First-principles data

DFT-PBEsol predicts that Ga2AlBP4 [Amm2] has a computed band gap of 0.78 eV. DFT (r2SCAN) predicts that strontium nitride fluoride (Sr2NF) [R-3m] has a formation energy from the elements of -2.08 eV/atom. GAM predicts that RbAg2Cl3 [Immm] (remark: without LO-TO splitting) has a highest Γ-point phonon frequency of 185 cm-1. RPA@r²SCAN predicts that PdAg [P-6m2] has a total energy with respect to the CuPt structure type of 32.60 meV atom⁻¹. DFT-PBEsol predicts that zinc-blende germanium carbide has a V/N of 11.9 Å^3/atom. DFT (r2SCAN) predicts that Li2AgAuTiS4 [I222] (remark: doubtful: the cell and its end members may not have kept one structure) has an energy of mixing ΔE_mix (reference states: Li2Ag2TiS4 and Li2Au2TiS4, both in space group I-42m) of -0.399 meV atom⁻¹. r²SCAN+D3(BJ)-ATM gives barium zinc oxysulfide (BaZnOS) [P63mc] a lowest optical-branch frequency at the BZ center (negative for an imaginary mode) of 51.88 cm-1, an average high-frequency dielectric constant of 4.592, a mean long-wavelength refractive index of 2.143 and an optical anisotropy Δn (ne − no) of -0.200. DFT (r2SCAN) predicts that TaNb5Cd3Ag [Amm2] has an electronic density of states near the Fermi level (within about 0.4 eV) of 0.592 states/eV per atom, a maximum zone-centre vibrational frequency of the computational cell of 225.2 cm-1 and an energy of mixing ΔE_mix (reference states: Ta6Cd3Ag and Nb6Cd3Ag, both in space group Amm2) of -2.452 meV atom⁻¹. PET-OMat-S (machine-learned potential) gives ScMoV4 [F-43m] (on the lattice of ScMoCr4) a lowest optical-branch frequency at the BZ center (negative for an imaginary mode) of 162.4 cm-1. PET-MAD-S 1.6 (machine-learned potential) gives Hf3TiC4 [P4/mmm] a K0 of 220 GPa. DFT (r2SCAN) gives Rh3Zn2In [P4/mmm] a V/N of 14.3 Å^3/atom. hybrid DFT (HSE06) predicts that AlIn3P2AsSb [P1] (uniaxially strained by +2% along [010]) has a lowest optical-branch frequency at the BZ center (negative for an imaginary mode) of 62.56 cm-1. PET-OMat-S (machine-learned potential) gives NbTi3CN3 [P3m1] a V/N of 10.4 Å^3/atom. WC gives CoAu2In2 [P3m1] an electronic density of states near the Fermi level (within about 0.2 eV) of 0.757 states/eV per atom, a spin polarization near EF of -46.45 % and a max. atomic spin moment ms of 1.102 Bohr magnetons. DFT (LDA) gives IrCo2Si3 [P4/mmm] a lowest optical-branch frequency at the BZ center (negative for an imaginary mode) of 84.94 cm-1. DFT-PBEsol gives Y3SbBi2 [P-3m1] an elastic modulus C33 of 88.48 GPa, an elastic modulus C44 of 51.62 GPa, a Poisson's ratio (Voigt–Reuss–Hill average) of 0.266, a polycrystalline longitudinal sound velocity of 3.775 km s⁻¹, an aggregate shear-wave velocity VS of 2.130 km s⁻¹ and a θD from elastic constants of 227.6 K.